zincblende AlAs in F-43m, nearest-neighbor O_As–Si_Al pair, charge 0, C3v symmetry by DFT (r2SCAN) → average O–Al bond length (3 bonds of the defect O, 64-site supercell, single k-point) 1.897 Å, average Si–As bond length (3 bonds of the defect Si, 64-site supercell, single k-point) 2.446 Å, total magnetic moment (spin contribution) 0 μB